DFT results

vdW-DF-cx gives VW₂Ge₃Si₃ in I4mm, #107 a density of states within about 0.2 eV of the Fermi level of 0.306 states/eV per atom.